DFT results

Compound; Symmetry; Case; Theory; Result
NiCu intermetallic; P6₃/mmc; (101̄0)-oriented surface, film thickness 6.4 Å; LDA; "density of states within about 0.2 eV of the Fermi level 1.073 states/eV per atom; spin polarisation near the Fermi level -51.58 %; largest spin moment on one atom 0.469 μB"
francium molybdenum chloride Fr₂MoCl₆; Fm3̄m; v_Fr⁰, 36-atom simulation cell, with respect to the elemental phases; PBEsol; defect formation energy 3.72 eV